DFT results

We ran TASK on r2SCAN geometries on heavily calcium-doped InAs (F-43m, 1.1×10²¹ dopant atoms/cm³ on 6.25% of the indium sites) (neutral dopants in a periodic supercell, lattice constants fixed at the undoped r2SCAN+rVV10 values, without SOC) (remark: the same calculation in HSE06 missed its lab check) and found that its rise of the absorption edge is 0.782 eV, its optical effective mass of the holes is 0.646 m_e and its unscreened plasma energy is 1.54 eV. We ran LC-ωPBE-D3(BJ)/SMD//B3LYP-D4 on aqueous HCl-assisted H2O2 oxidation of the Ge-H bond of Ge(GeH3)3-H, a cluster model for germanium (one-step oxidation mechanism, with 3 additional explicit waters, etchant as a preformed complex at 1 M) (remark: this method missed its lab check) and found that its Gibbs energy of the reactant complex relative to the separated reactants (25 °C) is 28.4 kJ/mol, its Gibbs energy of the transition state relative to the separated reactants (Ge-O forms, H-O forms, Ge-H breaks and O-O breaks, 25 °C) is 142.1 kJ/mol and its Gibbs energy of the product complex relative to the separated reactants (25 °C) is -356.1 kJ/mol. When an O atom (bonded to 3 In; 2.98 Å from the defect) at an O vacancy holding one H (charge +1; as H on metal; the missing O was bonded to 2 In and 2 Zn; nearest metals Zn at 1.9 Å, In at 2.2 Å, In at 2.3 Å, Zn at 2.7 Å and In at 3.8 Å) in amorphous InZnO_x (In/Zn = 5/1) is calculated with r2SCAN (remark: such values missed their lab check; a learned potential made the glass), the quadrupole coupling C_Q of ¹⁷O is 5.10 MHz and the field-gradient asymmetry η is 0.22. When an N vacancy complexed with added fluorine near the interface of a Si3N4 film with its Si(001) substrate (depth in a-Si3N4 = 3.7 Å, relative to interface 1) is calculated with HISS (remark: one site in one model; not checked against measurements), the passivation reaction energy (negative if exothermic) exchanging atoms with F2 molecules (Fermi level at mid-gap of Si) is -4.66 eV and the passivation reaction energy (negative if exothermic) from HF, releasing 1/2 H2 (Fermi level at mid-gap of Si) is -1.62 eV.